First-principles data

We ran WC on the (110) facet of Mg₂Rh intermetallic (I4/mmm) (film thickness 4.5 Å) and found that its theoretical electronic band gap is 0.00 eV.
We ran DFT (LDA) on Ta substituting for Hf in a sheet of HfSn2Se6 (1 in 4) (remark: doubtful: it includes the strain energy of another functional's geometry) and found that its substitution energy E_sub is 1.20 eV.
We ran DFT-r2SCAN on the (001) surface of RuInO4 (P2/c) (7.8 Å film) (remark: not the ground state) and found that its E_vac − E_CBM is 5.39 eV.
We ran DFT-r2SCAN on neutral antisite silicon on the nickel sublattice in MnP-type NiSi (Pnma) (32-atom simulation cell) and found that its average outward displacement of the defect's nearest neighbors is 0.047 Å and its greatest distance moved by any host atom is 0.147 Å.
When a rhodium substitutional on tungsten in Ba₃W₂O₉ (barium tungsten oxide) (R3̄c) (on 1 of 4 sublattice sites) is calculated with r²SCANh, the theoretical electronic gap between occupied and empty levels is 2.163 eV, the total magnetic moment per cell is 3 Bohr magnetons and the largest local magnetic moment (spin contribution) is 1.117 Bohr magnetons.
We ran DFT-PBEsol on La₂Pt₃InGe₄ (lanthanum platinum indium germanide) (P4̄m2) and found that its DOS within ~0.4 eV of E_F is 0.334 states/eV per atom.
We ran DFT (LDA) on NbHf₄CN₄ (R3m) and found that its DOS within ~0.4 eV of E_F is 0.319 states/eV per atom.
We ran PET-OMat-S (machine-learned potential) on the neutral copper vacancy (site 5 of 5) in Pt₂NiAgCu₈ intermetallic (P2/m) (vs. pure elements, 24 atoms/cell) and found that its E_f is 1.35 eV.
We ran DFT (LDA) on the neutral scandium vacancy (3-fold site) in Sc₄P₃Te (P6₃/mmc) (48-atom simulation cell) and found that its DOS within ~0.4 eV of E_F is 0.243 states/eV per atom.
When CaScSe₂ (calcium scandium selenide) (P4/mmm) is calculated with DFT-PBEsol, the compression modulus is 69 GPa.
When a phosphorus substitutional on nitrogen in Ca₃WN₃ (calcium tungsten nitride) (P6₃/m) (on 1 of 12 sublattice sites) is calculated with DFT-r2SCAN, the DOS within ~0.4 eV of E_F is 0.378 states/eV per atom.
When a 2D sheet of CoTeBr (C2/m) (5 monolayers) is calculated with DFT (LDA), the E_vac − E_CBM is 4.79 eV.
When a gold substitutional on zinc in AgZn₂AlS₄ (silver zinc aluminum sulfide) (I4̄2m) (on 1 of 8 sublattice sites) is calculated with DFT-PBEsol, the total magnetic moment per cell is 0.912 Bohr magnetons and the largest local magnetic moment (spin contribution) is 0.180 Bohr magnetons.
When 6H-ZnS is calculated with DFT-PBEsol, the theoretical maximum gap around the Fermi energy is 2.108 eV and the theoretical electronic gap between occupied and empty levels is 2.108 eV. As measured, ZnS (P63mc) has a band gap of 3.84 eV (6H).
When Cu₂MgGeSe₄ (I4̄2m) is calculated with DFT-HSE06, the theoretical electronic band gap is 1.28 eV.
When the neutral sulfur vacancy in Pb₂STe (P1̄) (32-atom simulation cell) is calculated with M06-SX, the theoretical maximum gap around the Fermi energy is 0.558 eV and the theoretical electronic gap between occupied and empty levels is 0.515 eV.
We ran rVV10 on Bi substituting for S in 1T-TiS2 (P-3m1) (1 in 18) and found that its substitution energy E_sub is 2.21 eV.
We ran DFT-HSE06 on the neutral lead vacancy (site 2 of 2) in Pb₂TiSnO₆ (lead titanium tin oxide) (R3) (30-atom simulation cell) (remark: doubtful: it relaxed to a cell whose proportions differ from the given one's by over 8%) and found that its theoretical maximum gap around the Fermi energy is 3.300 eV and its theoretical electronic gap between occupied and empty levels is 3.300 eV.
When a neutral N vacancy (site 1 of 3) in Ga4Al2N5P (R3) (24-atom cell) is calculated with GW (G0W0 from r²SCAN), the theoretical electronic gap between occupied and empty levels is 1.161 eV.
When a fluorine substitutional on oxygen (next to 1 Fe) in K₂NaFeO₃ (potassium sodium iron oxide) (Cmme) (on 1 of 12 sublattice sites) is calculated with DFT-PBEsol, the total magnetic moment per cell is 1 Bohr magnetons and the largest local magnetic moment (spin contribution) is 3.379 Bohr magnetons.
When CuZnAg₄La₈Mg₂ (P2/m) is calculated with DFT-PBEsol, the polycrystalline shear wave velocity is 1.300 km/s and the θ_D^el is 146.8 K.
We ran DFT-PBEsol on the (112̄0) facet of Co₃Cu₅ intermetallic (R3̄m) (film thickness 4.9 Å) and found that its vacuum work function is 4.52 eV.
We ran DFT-HSE06 on CdPb₂Se₂Te (P3̄m1) and found that its V/N is 28.7 A^3/atom.
When Nb₂O₅ (niobium oxide) (Pmmn) is calculated with r²SCAN+rVV10, the formation enthalpy is -2.91 eV/atom. When Nb2O5 (phase not stated) is measured, the formation enthalpy is -1940 kJ/mol (298 K).